First-principles data

1. Sr$_2$MoOS$_3$ (Cmcm): r2SCAN magnetic moment 0.0 μB/atom